Compound  Space group  System  Method  Result  experiment
CsDySb2Se4Te  Pnma  -  r2SCAN+rVV10  V/N 31.9 Å3/atom  -
YTa2C3  P-3m1  -  DFT (r2SCAN)  total magnetic moment per atom 0.00 μB per atom  -
O13Pb4Sn2TeTi  P21  -  r2SCANh  calculated Eg^dir 2.46 eV; theoretical density 8.28 g/cm3; formation energy with respect to competing phases -3 meV atom⁻¹  -
Na2O6TaW  R-3  -  DFT (r2SCAN)  ΔEf -2.57 eV/atom  -
beryllium silicate  I-42d  temperature: 300  Boltzmann equation in PET-OMAD, on a structure that the potential relaxed and DFT didn't  MLIP-BTE ⟨κ_lat⟩ at room temperature 74.47 W/m-K; lattice thermal conductivity (LTC) along the highest-LTC direction, MLFF-based BTE, 300 K 74.49 W/m-K; phonon thermal conductivity κph in the direction where it is lowest, from the Boltzmann equation with an ML potential at room temperature 74.43 W/m-K; max-to-min anisotropy ratio of the phonon thermal conductivity at room temperature from BTE calculations with a machine-learned force field 1.00; average lattice thermal conductivity without isotope scattering at room temperature from the Boltzmann transport equation with a machine-learned interatomic potential 75.37 W/m-K; MLIP-predicted mean relative line width of the phonon modes at room temperature from the Peierls-Boltzmann equation 0.33 %  -
GeSbSe  Pnna  temperature: 600, bands: hse06, doping: 19  Boltzmann transport at a constant relaxation time (r2SCAN's bands fitted to HSE06's, with spin-orbit coupling)  p-type Seebeck coefficient S (10¹⁹ cm⁻³, 600 K, CRTA) 467 μV/K; hole conductivity effective mass at 600 K and a carrier concentration of 10¹⁹ cm⁻³ 1.00 mₑ; Nv*K* for 10¹⁹ holes/cm³ at T = 600 K 2.6; p-type power factor maximised over carrier concentration at 600 K for a 10 fs scattering time 27.5 μW/(cm K²); doping-optimized p-type power factor along the most favorable axis at 600 K for a 10 fs scattering time 28.3 μW/(cm K²); p-type power factor anisotropy at 600 K (best-axis peak over worst-axis value at the same doping) 1.1  -
Na4Al2TaNbO10  Pm  -  hybrid DFT (HSE06)  calculated E_gap 3.84 eV  -
HfN4Sc2Ti  R-3m  spin-orbit: if heavy  the Boltzmann equation for a metal (on r2SCAN's electron-phonon coupling, with PBEsol's spin-orbit correction)  r2SCAN electron-phonon resistivity at room temperature, SOC-corrected where applicable 18.07 micro-ohm cm; r2SCAN electron-phonon resistivity at room temperature in the lowest-resistivity direction, including any SOC correction 17.46 micro-ohm cm; resistivity along the most resistive direction divided by that along the least resistive (r²SCAN, any spin-orbit correction included) 1.11; electronic mean free path ℓ at room temperature from r²SCAN, with any spin–orbit coupling correction included 7.1 nm; Drude momentum relaxation time of electrons at room temperature in r2SCAN, with any spin-orbit coupling correction included 9.3 fs; r2SCAN square-wire resistivity ρ (w = 8 nm, T = 300 K, any SOC correction included) 31.0 micro-ohm cm  -
FeNi2  I4/mmm  -  phonons alone in PBEsol, with the spins held in order, at 300 K  electron-phonon resistivity ρe-ph at room temperature 2.59 micro-ohm cm; phonon-limited electron mean free path at room temperature 52.0 nm  -
technetium  P63/mmc  -  hybrid DFT (HSE06)  calculated E_gap 0.00 eV  Tc (phase not stated): band gap 0 eV (metallic, no gap)
AsReSe  Pmn21  -  r2SCAN+rVV10  V/N 17.7 Å3/atom  -
CaKO4V  P-1  -  hybrid DFT (HSE06)  calculated Eg^dir 5.57 eV; theoretical density 2.45 g/cm3; formation energy with respect to competing phases 23 meV atom⁻¹  -
Ti4P3S  P-6m2  -  DFT-PBEsol  V/N 15.1 Å3/atom  -
Mg12N3Sc2  P3m1  -  DFT (r2SCAN)  lowest principal resistivity ρ_min at room temperature (phonon scattering only) 15.63 micro-ohm cm  -
ordered BeTe0.8Se0.2  Imm2  temperature: 300  r2SCAN+rVV10  largest principal value of the r2SCAN BTE lattice thermal conductivity tensor at room temperature 50.42 W/m-K; lattice contribution to the thermal conductivity at room temperature (directional average, single isotope per element, r2SCAN + BTE) 58.89 W/m-K; proportion of heat-carrying phonon scattering due to four-phonon interactions in an r2SCAN BTE calculation at room temperature 6.8 %; r2SCAN BTE mean free path Λ50 at 50% thermal conductivity accumulation at room temperature 136.1 nm; κL along a at room temperature (BTE, r2SCAN) 50.42 W/m-K; r2SCAN lattice thermal conductivity κL in the b direction at room temperature from the phonon Boltzmann equation 32.81 W/m-K  -
TlBaVO4  Pnma  -  DFT (r2SCAN)  ΔEf -2.59 eV/atom  -
InSb2Se4Cl  C2/m  -  DFT (r2SCAN)  high-frequency dielectric constant 10.17; lowest zone-centre optical mode frequency 32 cm⁻¹; highest zone-centre phonon wavenumber with the longitudinal-optical (LO) correction 233 cm⁻¹; mean wavenumber of the polar vibrational modes 56 cm⁻¹  -
Nb6IrAl  Pm-3  -  DFT (r2SCAN)  logarithmic moment ω_log of the Eliashberg spectral function at the r2SCAN level 18.5 meV; r2SCAN London penetration depth λL in the clean limit 80 nm; coherence length ξ of the defect-free superconductor calculated with the r2SCAN functional 56 nm; superconducting gap variation over the Fermi surface (r2SCAN) 59 %; electron–phonon coupling constant times mean square phonon energy in r2SCAN 269 meV²; pair-breaking current density in the absence of defects 28 MA/cm²  -
SSeSi  I212121  -  Meep, on r2SCAN with the gap of HSE06  extinction ratio of the wire grid at 193 nm 30.3 dB; transmission of the wire grid at 193 nm 26 %  -
NaS7SiSm3  P63  -  hybrid DFT (HSE06)  ΔEf -1.82 eV/atom  -
Cs2SSe2  Pmc21  -  DFT (r2SCAN)  G-modulus 4 GPa; Young's modulus E 11 GPa  -
Na2W2O5N  P4/mmm  (201) surface  DFT (r2SCAN)  surface formation energy 1.24 J m-2  -
BCuO2  I-42d  -  r2SCAN+U  total magnetic moment per atom 0.00 μB per atom  -
Mn3Ni2Zn  P-3m1  -  DFT (r2SCAN)  bulk modulus K 145 GPa  -